Simulation summary

| compound | symmetry | system | method | result |
|---|---|---|---|---|
| MgZnO2 | P3m1, #156 | -1.5% biaxial strain in the (0001) plane | GGA-PBE | static dielectric constant 7.6 |
| MoO2 | - | 2D form, +1% biaxial strain in its plane | GGA-PBEsol | mean distance to the nearest neighbour 2.030 Å; height between the outermost atoms 2.420 Å; shortest distance from O to its first shell of neighbours 2.030 Å; longest distance from O to its first shell of neighbours 2.030 Å |
| WVO4 | Pmn21 | - | rSCAN | magnetic moment 0.34 μB per atom |
| RuPd2NiSi2 | P3m1 | - | GGA-PBEsol | formation energy -0.47 eV per atom |
| InGa5N6 | Cm, #8 | +2% uniaxial strain along [100] | GGA-PBEsol | hole mass (harmonic mean over directions) 0.372 m_e; energy relative to the unstrained cell 3.600 meV/atom; uniaxial stress, positive in tension 4.882 GPa |
| ScAlN2 | R-3m, #166 | +3% uniaxial strain along [11-20], other dimensions held | rSCAN | hole mass (harmonic mean over directions) 0.479 m_e; energy relative to the unstrained cell 12.24 meV/atom; uniaxial stress, positive in tension 13.30 GPa |
| Ta2Se3 | P21/m, #11 | - | r²SCAN | density of states within about 0.2 eV of the Fermi level 0.397 states/eV per atom |
| antifluorite Rb2Se | Fm-3m, #225 | - | GW (G0W0@PBE) | calculated band gap 3.26 eV |
| Y2AuCuSb4 | P-4m2, #115 | +2% biaxial strain in the (001) plane | GGA-PBEsol | strain normal to the (001) plane -2.477 % |
| Ag2Au7Sn3 | P3m1 | - | MACE-MPA-0 (machine-learned potential) | volume 19.8 Å³ per atom |
| B4Al2N5P | P3m1 | - | MACE-MPA-0 (machine-learned potential) | formation energy -0.68 eV per atom |
| WMoN2 | P3m1 | +1% uniaxial strain along [11-20], other dimensions held | RPBE | density of states within about 0.2 eV of the Fermi level 0.684 states/eV per atom |